DFT results

compound & symmetry & system & method & remark & result \\
\hline
thermal ALD of RuAl on Al-terminated RuAl(100) from RuCp2, then AlCl3, then H2 & - & doses: 10 Pa for 2 s then 100 Pa for 10 s then 100 Pa for 10 s, with 5 s purges & a mean-field microkinetic model on optB88-vdW//rev-vdW-DF2 (worse than guessing on published processes) & this model missed its lab check; the model has no sink for the precursor's carbon, so any that stays limits growth; no growth of RuAl; that may be false, as this functional puts deposition too far uphill; not yet steady & net growth per cycle (GPC) of Al at 200 °C 0.00 atoms/nm²; net growth per cycle (GPC) of Ru at 200 °C 0.012 atoms/nm² \\
gas-phase reaction SbH2(SMe) → SbH + MeSH & - & - & r2SCAN-D4//PBE0-D3(BJ) & not checked against measurements; the products need a change of spin & H$_{TS}$ − H$_{reactants}$ at 298 K, single step 143.3 kJ/mol \\
interstitial H near the interface of Al2SiO5 on GaN(0001) & - & 5.1 Å into the GaN from interface 2, the N face, (000-1), of GaN against Al2SiO5, bonded to 1 Ga + 1 N at charge +1, bonded to 3 Ga at charge -1 & TASK & one site in one model; the same calculation in HSE06 missed its lab check & +1/-1 trap level above the GaN valence band edge 2.32 eV \\
amorphous SiO$_{2}$ with 4.1 OH per 100 Å² of surface & - & reaction O-[C4H12NSi]* + HfCp(NMe2)3 → O-Hf(C5H5)(NMe2)2* + [C4H12NSi]NMe2 (HfCp(NMe2)3 = (cyclopentadienyl)tris(dimethylamido)hafnium) at a full inhibitor layer of bis(dimethylamino)dimethylsilane (bound by SiMe2(NMe2)2 + H* → SiC4H12N* + C2H7N; 2.1 per nm²), lateral cell area: 1.45 nm² & HSE06-D3(BJ)//r2SCAN+rVV10 & not checked against measurements; an unconfirmed saddle; one patch of a glass that a learned potential made; the slab has a lower form & apparent activation energy relative to the separated reactants 1.68 eV; transition-state energy relative to the adsorbed state 2.53 eV \\
α-Al$_{2}$O$_{3}$ & R$\bar{3}$c & cadmium on the aluminum site (Cd$_{\mathrm{Al}}$), ground-state configuration in each charge state & DFT-HSE06 & the supercell may bias an open shell's anisotropy; not checked against measurements & defect level E(+1/0) − E$_{v}$, hydrostatic strain with ΔV/V₀ = -1.5% 0.966 eV; defect level E(+1/0) − E$_{v}$, hydrostatic strain with ΔV/V₀ = +1.5% 0.945 eV; (+1/0) charge transition level above the VBM at -2% biaxial strain in the (001) plane 0.957 eV; (+1/0) charge transition level above the VBM at +2% biaxial strain in the (001) plane 0.756 eV; defect level E(+1/0) − E$_{v}$ in the most stable orientation, uniaxially stressed along [100] to -1% strain 0.928 eV; defect level E(+1/0) − E$_{v}$ in the most stable orientation, uniaxially stressed along [100] to +1% strain 0.892 eV \\
bare Ru(0001) & - & reaction CH3O3S* + H2 → MeSO3H + H* at a full inhibitor layer of methanesulfonic acid (bound by MeSO3H → CH3SO3* + ½ H2; 5.7 per nm²), 1.57 nm² cell & r2SCAN+rVV10 & this method missed its lab check on layers' densities and losses; the reference surface relaxed to a lower form & reaction energy from the separated reactants to the adsorbed products 0.70 eV; overall energy change of reaction from isolated reactants to isolated products 2.10 eV; desorption energy of the gaseous by-product 1.40 eV \\
reaction Ti(N(CH3)2)2Cl* → Ti(N(CH3)2)2* + Cl* on Al-terminated Al3Ti(110) & - & - & harmonic transition-state theory on rev-vdW-DF2 & this method missed its lab check on barriers & log10 of the forward rate coefficient in s⁻¹ at 200 °C 8.0; log10 of the forward rate coefficient in s⁻¹ at 300 °C 8.8; log10 of the forward rate coefficient in s⁻¹ at 400 °C 9.5; 300 °C reverse rate constant per site at unit coverages, log10(k/s⁻¹) 11.6 \\
the gas-phase dissociation SiH2(thf)⁺ → SiH(thf)⁺ + H & - & thf: tetrahydrofuran & ωB97M-V//ωB97X-D3(BJ) & not checked against measurements & reaction energy for dissociation at 0 K 2.21 eV \\
clean m-HfO$_{2}$(001) & - & surface Hf atom (bonded to 6 O and H; 1.0 Å below the adsorbate-free surface's top heavy atom) beside reacted SiH4 (split into SiH3 (on Hf and O) and H (on Hf)), adsorbed at an areal density of 0.95/nm² & HSE06 ΔSCF on r2SCAN+rVV10 geometries & its lab check passed, but had no case like this; the surface is metastable, as it has a lower form; its calibration, in a metal, may not carry over; other products may be lower; less sure for a transition metal in a compound & binding energy E$_{b}$ of the hafnium 4f7/2 level with respect to the vacuum level of the surface without adsorbates (calibrated to one measured line) 21.89 eV \\
the gas-phase dissociative electron attachment e⁻ + GeH3(tBu) → GeH2(tBu)⁻ + H & - & - & CCSD(T)//ωB97X-D3(BJ) & not checked against measurements & thermochemical reaction threshold ΔE(0 K) 2.02 eV \\
electron-induced dipolar dissociation of gaseous RhH(OAc)$_{2}$ into H⁻ and Rh(OAc)$_{2}$⁺ & - & - & r2SCAN-D4//ωB97X-D3(BJ) & not checked against measurements; a ground state's spin is unsure & thermochemical reaction threshold ΔE(0 K) 10.30 eV \\
SiO2 on the polar faces of GaN & - & Ga atom (bonded to 3 O at 1.78 to 1.92 Å and 1 N at 1.97 Å; 2.5 Å from the defect's centre; 1.2 Å into the amorphous SiO2 from the interface at the N face (000-1) of GaN) at interstitial H (charge +1; 3.6 Å into the amorphous SiO2 from the interface at the N face (000-1) of GaN) in a stack & PBEsol ΔSCF on HSE06 geometries & atoms' shifts narrowly missed their lab check; one small model of the interface; includes this model's interface dipole & Ga 2p CLS vs. the mean BE in the defect-free GaN interior 1.01 eV; initial-state part of ΔE$_{B}$(Ga 2p) w.r.t. the mean E$_{B}$ of interior sites in GaN with the defect absent 0.29 eV; core-hole relaxation part of the Ga 2p chemical shift with respect to the mean line inside the defect-free GaN 0.72 eV \\
gas-phase reaction Sn(acnac)2 → Sn(acnac) + acnac & - & acnac: 4-methylamino-3-penten-2-onato & a collision-limit estimate on ωB97M(2)//PBE0-D3(BJ) & not checked against measurements & upper bound on log10(k∞/s⁻¹) at 200 °C -14.9; upper bound on log10(k∞/s⁻¹) at 300 °C -8.6; upper bound on log10(k∞/s⁻¹) at 400 °C -4.1 \\
the reaction SiH3Cl* → SiH2Cl* + H* on Cu(111) & - & - & optB88-vdW//rev-vdW-DF2 & the same calculation in rev-vdW-DF2 missed its lab check & activation energy (E$_{a}$) relative to the adsorbed reactant state 0.04 eV; E$_{a}$,app (from the gas-phase reactant) -0.23 eV \\
Bi at the coincidence interface of Cu(111) with Ru(0001) & - & one solute atom per 0.72 nm², matched at 13:12 surface cells, rotated by 16.1°, Ru strained by -2.7% and -2.7% & DFT-r2SCAN & not checked against measurements; an idealized interface, with no sites tried inside the Ru; the conductor would break within itself first & energy change on moving the solute from a substitutional site in bulk copper to the ruthenium fracture surface (negative if bound) -3.37 eV \\
P42/nmc tetragonal HfO$_{2}$, Gd on 6.25% of cation sites, compensating O vacancies on 1.56% of O sites & - & epitaxially strained to the (001) plane of the polar phase at -1% biaxial strain, in its own lowest-energy orientation, single Hf$_{30}$Gd$_{2}$O$_{63}$ SQS & r2SCAN+rVV10 & this method missed its lab check; the tetragonal cell is distorted, and is tetragonal only on average; functionals disagree widely; the atoms moved further after the cell was relaxed, which leaves some stress & mean static dielectric constant at fixed strain 39.0; clamped static out-of-plane κ for a fourfold axis lying in the film plane 50.1; minimum principal static dielectric constant (clamped, constant strain) 20.6; ε$_{2}$^S (static, ε$_{1}$^S ≤ ε$_{2}$^S ≤ ε$_{3}$^S, principal values) 37.4; maximum principal value of the clamped static dielectric tensor (constant strain) 58.9 \\
methyl-terminated OSG (SiCOH) with Me/Si ≈ 0.33 (Si$_{30}$C$_{10}$O$_{55}$H$_{30}$ cell) & - & one Cl2 molecule, in the limiting constriction of one cell, whose centre lies 1.67 Å from the nearest atom of the undistorted network, shortest contact 2.56 Å for Cl···H & transition-state theory on r2SCAN+rVV10 & not checked against measurements; the glass is a bond-switching model; may hold only below about 10^4 Pa; the top is approximate, as no saddle converged; uncertain by an order of magnitude or more; a real film may be far more permeable & log₁₀ gas permeability in mol·m/(m²·s·Pa), that cell, dilute limit, 25 °C -14.3 \\
HexSH adsorbed on Si0.5Ge0.5(100)-(2×1), with one H on each dimer atom & - & adsorbed as the whole molecule, 0.82 per square nanometre & r2SCAN+rVV10 & not checked against measurements; one random arrangement of the alloy & adsorption energy, negative when adsorption is favourable -0.51 eV \\
SiO$_{2}$ film on a relaxed Si$_{0.25}$Ge$_{0.75}$(001) substrate & - & Si atom (bonded to 2 Si at 2.39 to 2.43 Å and 2 Ge at 2.42 to 2.44 Å; 2.3 Å into the Si0.25Ge0.75 from the interface) in a stack & DFT-HSE06 & one small model of the interface; the alloy is an ordered stand-in & ground-state IAO charge of Si -0.08 e \\
the Rh-rich antiphase boundary on (1 0 0) with displacement vector 1/2[1 -1 1] in CsCl-type RhAl & - & - & PBEsol + Landauer transport & the same calculation in r2SCAN missed its lab check on pure metals' clean boundaries & RA product 5.05 fΩ m²; ⟨R⟩, average electron reflection probability 70.8 %; Landauer conductance per unit cross-sectional area 0.1403 ×10¹⁵ S/m² \\
O vacancy with added N near the interface of orthorhombic Hf0.5Zr0.5O2(100) on amorphous SiO2 & - & d = 0.7 Å from interface 1, in the o-Hf$_{0.5}$Zr$_{0.5}$O$_{2}$ region & DFT-r2SCAN & one site in one model; a metastable level in HSE06; includes a wider rearrangement of the stack; the same calculation in HSE06 missed its lab check & defect charge transition energy (+3/+2) above the valence band edge of orthorhombic Hf$_{0.5}$Zr$_{0.5}$O$_{2}$ 1.60 eV; defect charge transition energy (+2/+1) above the valence band edge of orthorhombic Hf$_{0.5}$Zr$_{0.5}$O$_{2}$ 1.58 eV; defect charge transition energy (+1/0) above the valence band edge of orthorhombic Hf$_{0.5}$Zr$_{0.5}$O$_{2}$ 1.96 eV \\
TiO$_{2}$ (anatase, 16 f.u.) with 2 of the Ti sites occupied by Er and 1 of the O sites vacant & - & most stable arrangement identified, P1 cell fully relaxed at 0 GPa & r2SCAN+rVV10 & not checked against measurements; the anatase cell is probably only metastable & ⟨Er–X⟩ bond length 2.183 Å; shortest Er bond length 2.086 Å; ECoN(Er) 5.7; max. Er displacement from ideal site 0.08 Å; ⟨Ti–X⟩ bond length 1.934 Å; shortest Ti bond length 1.812 Å \\
a-SiCN:H (39 at.% H, Si$_{36}$N$_{22}$C$_{28}$H$_{54}$) & - & reaction Si-H + HF → Si-F + H2 of one molecule with one Si-H bond, at one 1.49 Å bond picked as typical, with the attacked Si bonded to 1 H and 3 C, and the leaving H to 1 Si, in the product & r2SCAN+rVV10 & the glass is a bond-switching model & Si···F separation of the attacked centre and the guest molecule's F 1.62 Å \\
(001) face of silicon (2×1 structure, rest of the surface covered with H) & - & band of the rock of SiH2 bonded to Cl and Sn (one mode per cell) at the reacting site after the step SiH2Cl2(g) → SiH2Cl* + Cl* (at the two atoms of one dimer (bare Si and bare Sn)), lateral cell size 2.4 nm² & r2SCAN+rVV10 & the product may have lower forms & harmonic vibrational frequency 438 1/cm; harmonic vibrational frequency upon H-to-D isotopic substitution 335 1/cm \\
GaAs & F$\bar{4}$3m & isotropic in-plane tensile strain, (110) orientation, out-of-plane lattice spacing optimized & DFT-r2SCAN & - & dilatation (V − V$_{0}$)/V$_{0}$ at ε$_{biaxial}$ = 0.8% 1.2 %; dilatation (V − V$_{0}$)/V$_{0}$ at ε$_{biaxial}$ = 2% 3.1 %; dilatation (V − V$_{0}$)/V$_{0}$ at ε$_{biaxial}$ = 4% 6.4 %; dilatation (V − V$_{0}$)/V$_{0}$ at ε$_{biaxial}$ = 6% 9.9 %; dilatation (V − V$_{0}$)/V$_{0}$ at ε$_{biaxial}$ = 8% 13.5 %; dilatation (V − V$_{0}$)/V$_{0}$ at ε$_{biaxial}$ = 10% 17.2 % \\
a shorted capacitor of tetragonal (P4mm) KNbO3 (001) between Al(001) electrodes & - & 16 cation planes thick, ending in NbO2 below and KO above, fcc Al strained to fit the film, abrupt single-domain model, polarized away from the top interface & spin-polarized r2SCAN+rVV10 on geometries relaxed without spin & the same calculation in HSE06 missed its lab check; an electrode reconstructed; sensitive to the k-mesh; carriers spilled into the film in r2SCAN+rVV10, so barriers and fields reflect a pinned band edge, not the interface & n-type Schottky barrier with polarisation pointing away from the interface -0.04 eV; Schottky barrier for electrons Φ$_{Bn}$ (P toward the contact) -0.45 eV; Φ$_{p}$ (P pointing away from the interface) 2.02 eV; φ$_{Bp}$ at the interface where P points from the film into the electrode 2.43 eV \\
gas-phase reaction Al(vinyl)3 → AlH(vinyl)2 + C2H2 & - & - & CCSD(T)//PBE0-D3(BJ) & not checked against measurements & H$_{TS}$ − H$_{reactants}$ at 298 K, single step 201.0 kJ/mol \\
W (110), bare & - & reaction Hacac → C5H7O2* + H* (by C-H scission; Hacac = acetylacetone (enol)), 10 Pa gas pressure, 1.13 nm² cell & transition-state theory on rev-vdW-DF2//r2SCAN+rVV10 & this method missed its lab check on sticking probabilities & log10 of the net rate per site in s⁻¹ at 150 °C, ignoring competing reactions 4.4; log10 of the net rate per site in s⁻¹ at 250 °C, ignoring competing reactions 4.4; log10 of the net rate per site in s⁻¹ at 350 °C, ignoring competing reactions 4.3; log10 of the net rate per site in s⁻¹ at 450 °C, ignoring competing reactions 4.3 \\
pristine TiN(100) & - & reaction [C2F3O2]* + Ru(EtCp)2 → EtCp* + [C2F3O2]Ru(EtCp)* (Ru(EtCp)2 = bis(ethylcyclopentadienyl)ruthenium) at a full inhibitor layer of CF3COOH (bound by CF3COOH → C2O2F3* + ½ H2; 5.6 per nm²), less one molecule per cell,, lateral cell area: 1.78 nm² & rev-vdW-DF2//r2SCAN+rVV10 & not checked against measurements; a lower path may exist; from a constrained structure, not a true saddle & apparent activation energy relative to the separated reactants 4.99 eV; transition-state energy relative to the adsorbed state 5.57 eV \\
RhCl(PF3)2 adsorbed on Rh(111) precovered with 6.4 CH3 per nm² & - & 1.57 nm² cell & rev-vdW-DF2 & - & shortest Rh_ads–Rh_surf distance 2.61 Å; d$_{min}$(Cl–Rh), adsorbate Cl to surface Rh 2.40 Å; Rh–Cl bond length in the adsorbate 2.48 Å; longest Rh-P bond length in the adsorbate 2.19 Å; longest F-P bond length in the adsorbate 1.60 Å \\
interstitial H at the coincidence interface of Al3Sc(111) with Ti(0001) & - & one solute atom per 0.87 nm², matched at 1:4 surface cells, rotated by 0°, Ti strained by -1.6% and -1.6% & DFT-r2SCAN & not checked against measurements; an idealized interface, with no sites tried inside the Ti; the conductor would break within itself first & surface segregation energy of an interstitial solute from bulk Al$_{3}$Sc onto the Al$_{3}$Sc fracture surface (< 0 when bound) -1.23 eV \\
the gas-phase dissociative ionization e⁻ + AsHBr → AsBr + H⁺ + 2 e⁻ & - & - & B2GP-PLYP-D3(BJ)//ωB97X-D3(BJ) & not checked against measurements & thermochemical reaction threshold ΔE(0 K) 16.24 eV \\